Computed values

r2SCAN predicts that KTl₃Se₂ (space group C2/m, No. 12) has a calculated Kane parameter Ep for the transition across the lowest direct bandgap of 0.87 eV.